Computed values

| Formula | Case | Functional | Remark | Core-level In 3d binding-energy shift (relative to its element's mean in the defect-free film) [eV] |
|---|---|---|---|---|
| low-density a-InGaZnO4 model with ρ = 5.24 g·cm⁻³ | In atom (with a share of the trapped electrons; neighbours O at 2.20 and 2.57 Å; nearest metal In at 3.46 Å; 2.91 Å from the defect) at interstitial H (charge -1; as a hydroxyl; nearest metals Zn at 2.4 Å, Zn at 2.4 Å, Ga at 2.6 Å, In at 2.9 Å and In at 3.5 Å) | HSE06 ΔSCF on r2SCAN geometries | not checked against measurements; a learned potential made the glass; it may ionize in a larger cell; metals trap two of the electrons, and in HSE06 such forms are almost never as stable as charge +1; without the cell's charged background, about 0.2 eV higher per unit of positive charge | -0.70 |